Calculated properties

1. rearranged form of fluorinated monoclinic HfO2(-111), with F, then modified (O replaced by 2 F: 1.5 per nm²), recoil ejection of HfF5 from the surface, outward normal kick, whole HfF$_5$ moiety with shared ligands, anchored by 2 Hf-O, 1 Hf-F and 5 F-Hf bonds, Hf 3.77 Å below the highest atom, 1.31 nm² cell, 0 K: r2SCAN molecular dynamics (remark: not checked against measurements) estimated asymptotic outward kinetic energy of HfF$_4$ for an initial recoil energy of 21.7 eV 8.44 eV
2. gaseous Fe(CO)2(NO)2, name: dicarbonyldinitrosyliron: ωB97M-V//ωB97X-D3(BJ) (remark: spin-contaminated) Fe 3d contribution to the orbital occupied by the extra electron at the optimized anion geometry 54 %, C 2p contribution to the orbital occupied by the extra electron at the optimized anion geometry 14 %, O 2p contribution to the orbital occupied by the extra electron at the optimized anion geometry 14 %, N 2p contribution to the orbital occupied by the extra electron at the optimized anion geometry 11 %, √⟨r²⟩ of the excess-electron orbital at the anion's equilibrium structure 1.7 angstrom